Calculated properties

According to DFT-LDA, a (001) film of AlCu (about 13 Å thick (on the ordered crystal's own axes)) has a work function Φ of 4.7 eV.
According to DFT-LDA, a TiMo(010) slab (space group Cmme) (4.5 Å thin film) has a work function Φ of 4.8 eV.